Calculated properties

We ran r2SCAN on the (112) PdCu4AgAu6 surface in No. 47 and found that its surface energy is 1.21 J/m2.
When the (130) CaLu5Sc5SiO18 surface in No. 8 is calculated with r2SCAN, the surface energy is 1.11 J/m2.
We ran r2SCAN on the (11-20) NaLiTlMgSbSe4 surface in No. 160 and found that its surface energy is 0.43 J/m2.
When the (110) Bi12AuTa3O28 surface in No. 1 is calculated with r2SCAN (remark: may be polar), the surface energy is 0.59 J/m2.
We ran r2SCAN on the (010) Ba16GdSc15O40 surface in No. 6 and found that its surface energy is 0.92 J/m2.
When the (0001) Mg3Ti4GeO12 surface in No. 148 is calculated with r2SCAN, the surface energy is 0.02 J/m2.
We ran r2SCAN on the (111) surface of Mg3Ni2 in P4132 (no spin) and found that its surface energy is 1.14 J/m2.
We ran r2SCAN+rVV10 on the (1-11) Bi3B4Br5 surface in No. 1 and found that its surface energy is 0.24 J/m2.
When the (103) Yb4SiTe2 surface in No. 122 is calculated with r2SCAN (remark: may be polar), the surface energy is 0.70 J/m2.
We ran r2SCAN on the (010) Bi3GeVMoO12 surface in No. 9 and found that its surface energy is 0.47 J/m2.
When the (11-20) surface of Na6SeS5 in P31m is calculated with r2SCAN+rVV10, the surface energy is 0.40 J/m2.
When the (211) Ag2Ru2O7 surface in No. 227 is calculated with r2SCAN, the surface energy is 1.06 J/m2.